Calculated properties

Task: estimate the HSE06 result for SnGeSi2 (space group I-42d).
Answer: theoretical band gap 1.1 eV

Task: estimate the r2SCAN result for AgAu5 (space group Cm).
Answer: volume 18 Å³ per atom